DFT results

BaLiTeF in #129, -1.6% equibiaxial strain in (110) | PET-MAD-S 1.6 (machine-learned potential) | strain energy 2.570 meV/atom | average in-plane stress (tensile positive) -1.073 GPa
FeCo₂Pd in #47 | EAM (force field) | lowest zone-center optical phonon frequency (negative if imaginary) 104.7 cm-1
Al₃PAsSb in #8, +4.5% equibiaxial strain in (001) | DFT (PBEsol) | lowest zone-center optical phonon frequency (negative if imaginary) 80.45 cm-1
TiMoAl₄ in #22 | SevenNet-l3i5 (machine-learned potential) | ΔE_f -0.36 eV/atom
GeSi₂O₆ in #5, +3% equibiaxial strain in (001) | rigid-ion Morse (force field) | strain energy 5.375 meV/atom | average in-plane stress (tensile positive) 1.987 GPa
CdGeI₆, freestanding sheet, in-plane strain: +0.8%, biaxial | PBE+rVV10L | ionisation energy 6.09 eV
B2 PtAl in #221 | CHGNet 0.3.0 (machine-learned potential) | cell volume per atom 14.8 Å^3/atom
Co₄GeSi₃ in #146, biaxially strained by +3% in the (0001) plane, cell otherwise fixed | DFT (PBEsol) | strain energy 29.07 meV/atom | average in-plane stress (tensile positive) 13.36 GPa
BaSrZrSnO6 in Pmmm | DFT-LDA | electron effective mass 0.41 m0
In₃P₂As in #44 | GFN1-xTB (tight binding) | θ_D from elastic constants 232.4 K
NbSeTe in #186 | PBE+D3(BJ) | calculated bandgap energy 0.00 eV
Ga₆Se₅S, freestanding sheet | DFT (PBE) | average distance from each atom to its closest neighbor 2.463 angstrom | z_max − z_min of the atomic positions 4.886 angstrom | lattice constant a 3.794 angstrom | b lattice parameter 19.69 angstrom | average nearest-neighbor distance at the 4-coordinate Ga site 2.479 angstrom
CoPt₂NiAl₄ in #38, +4.5% equibiaxial strain in (001) | r2SCAN meta-GGA | calculated bandgap energy 0.00 eV
GeSiO4 in Cmmm, +2% biaxial strain in the (001) plane | DFT (PBEsol) | lowest zone-center optical phonon frequency (negative if imaginary) 186.4 cm-1 | orientationally averaged electronic relative permittivity ε_r,∞ 3.937
HfZr3O8 in P-4m2, -2.4% uniaxial strain along [001] | DFT (PBE) | cell volume per atom 11.2 Å^3/atom
PtNi₃Si₄ in #6, +1.2% equibiaxial strain in (010) | DFT (PBE) | DOS near E_F (about ±0.2 eV) 0.298 states/eV per atom | strain energy 2.195 meV/atom | average in-plane stress (tensile positive) 2.366 GPa